Computed values

Compound & Space group & Case & Theory & Remark & Result \\
\hline
amorphous InGaZnO4 surface with OH at an areal density of 6.9 nm⁻² & - & O atom (in C6H17N2OZr; bonded to H and Zr, and to Zn of the surface; accepting an H bond from O, donating an H bond to O) of the adsorbed product of the step O-Zr(NEtMe)3* + H2O → O-Zr(NEtMe)2(OH)* + HNEtMe (earlier: Zr(NEtMe)4 binds at O-H and loses NEtMe as HNEtMe), 0.86 nm⁻² coverage & r2SCAN+rVV10 & one small patch, and a learned potential made the glass; the surface is metastable, as it has a lower form; the product may have lower forms & O–H bond length 1.00 angstrom; O–Zr bond length 2.14 angstrom; bond length between adsorbate O and surface Zn 1.97 angstrom; hydrogen-bond distance to the H of the donor O–H group 1.87 angstrom; H···O hydrogen-bond length (as donor) 1.58 angstrom; height above the topmost non-hydrogen atom of the adsorbate-free surface -1.6 angstrom \\
the gas-phase dissociation SeBr4 → SeBr3 + Br & - & - & B2GP-PLYP-D3(BJ)//ωB97X-D3(BJ) & not checked against measurements & bond cleavage energy at 0 K 1.24 eV \\
Te-doped GaAs (F-43m, 6.25% of As sites substituted, 1.4×10²¹ cm⁻³) & - & periodic dopants in the neutral charge state, lattice vectors of the r2SCAN-relaxed undoped host, spin-orbit effects omitted & LAK on r2SCAN geometries & not checked against measurements & Fermi level position above the conduction band edge of the undoped host in the rigid-band approximation (RBA) at the same electron count 0.701 eV; D(E_F) for rigid bands of the pure host at matched electron density 8.1e+21 per eV per cm³ \\
α-Al2O3 & R-3c & P on O's site, charge +5, P relaxed off the site, like an interstitial beside a vacancy, no free-carrier scattering, averaged over directions & HSE06 (partly with r2SCAN force constants) + T-matrix and Boltzmann transport & the same calculation in r2SCAN missed its lab check on dopants that give free carriers; the defect's scattering is probably a little low & defect concentration giving Δκ_L/κ_L,0 = −10% at room temperature 1.3e+19 per cm³; defect concentration giving Δκ_L/κ_L,0 = −50% at room temperature 1.8e+20 per cm³ \\